Calculations on AsCdInS (R3m) (lattice fixed to that of CdInPS) with r2SCAN0 yield a computed direct gap Eg,dir of 2.048 eV.
With DFT-HSE06, we obtain for Sc2C (I41/amd) (remark: doubtful: it includes the strain energy of another functional's geometry) a formation energy per atom of -0.59 eV atom⁻¹.
With DFT-PBEsol, we obtain for BeSeTe₄Zn₄ (Imm2) a computed direct gap Eg,dir of 1.385 eV.
Calculations on barium trisulfide (Cmcm) with PET-OMAD-S (machine-learned potential) yield a Hill shear modulus of 10.89 GPa, a Young's modulus (Voigt–Reuss–Hill average) of 28.28 GPa, a ν_VRH of 0.298, a longitudinal wave speed cL in a polycrystal of 3.382 km/s, a polycrystalline transverse sound velocity of 1.813 km/s and a ΘD (elastic) of 195.6 K.
With HSE06+BSE, we obtain for calcium difluoride (Fm3̄m) a binding energy of the first direct exciton of 1.223 eV and an index of refraction at 589 nm (excitons included) of 1.532. As measured, CaF2 (Fm-3m) has an exciton binding energy of 1 eV (single crystal, from exciton peak to conduction band bottom, spectra accuracy about 0.6 eV, X-ray emission/quantum yield spectra) and a refractive index of 1.4 (approximate).
Calculations on AsLaS₂ (Cm) with DFT-PBEsol yield a directionally averaged hole effective mass (harmonic mean) of 1.380 m0, a Hill shear modulus of 13.13 GPa, a Young's modulus (Voigt–Reuss–Hill average) of 34.48 GPa, a ν_VRH of 0.313 and a longitudinal wave speed cL in a polycrystal of 3.492 km/s.
With DFT-PBEsol, we obtain for yttrium palladium telluride (Y₂PdTe) (R3̄m) a bulk modulus K of 69 GPa.
With CHGNet 0.3.0 (machine-learned potential), we obtain for AsLa₂P₄Sc₃ (Imm2) (+2.4% (010) biaxial strain) (remark: without LO-TO splitting) a highest phonon wavenumber at q = 0 (without LO–TO splitting) of 243 cm-1.